DFT results

With optB88-vdW//rev-vdW-DF2, we obtain for the reaction Ru(EtCp)* → Ru* + (EtCp)* on Ru(0001) (remark: the same calculation in rev-vdW-DF2 missed its lab check; DFT didn't follow the whole path) an Ea from the adsorbed reactant of 1.08 eV. With r2SCAN+rVV10//rev-vdW-DF2, we obtain for the reaction MoOCl4* → MoCl4* + O* on Mo(110) precovered with 10.7 O per nm² (1.12 nm² cell) (remark: the same calculation in rev-vdW-DF2 missed its lab check on clean surfaces' barriers; the layer rearranges into a higher form than its reference, and a lower one may exist; a pose with a barely broken bond is lower; an adsorbed state may be short-lived; it may split as it lands; the layer has a lower arrangement that the search missed; the barrier may be far too high, as the path may not begin at the reactant's lowest pose) an Ea from the adsorbed reactant of 0.98 eV. With r2SCAN+rVV10//rev-vdW-DF2, we obtain for the bond scission of adsorbed SiHF2 that gives SiF2* and H* on iridium (111) (remark: the same calculation in rev-vdW-DF2 missed its lab check; the saddle is mainly another motion than the bond's breaking) an Ea from the adsorbed reactant of 0.05 eV. Calculations on the reaction Si2Cl6* → 2 SiCl3* on Si-terminated C49-TiSi2(021) (axes a < c < b) with optB88-vdW//rev-vdW-DF2 (remark: the same calculation in rev-vdW-DF2 missed its lab check; only an estimate, as no saddle converged; further bonds break past the saddle) yield an Ea from the adsorbed reactant of 0.82 eV and a saddle-point energy with respect to the gaseous reactant of 0.18 eV. Calculations on CH3C(CH)NC(CH3)(O)NC(CH2)CH2* → CH3C(CH)NC(CH3)O* + CH2C(CH2)N* on Cu(111) with RPBE//rev-vdW-DF2 yield an Ea from the adsorbed reactant of 0.21 eV. With optB88-vdW//rev-vdW-DF2, we obtain for the reaction NH2N* → NHN* + H* on Rh(111) (remark: the same calculation in rev-vdW-DF2 missed its lab check) an Ea from the adsorbed reactant of 1.30 eV.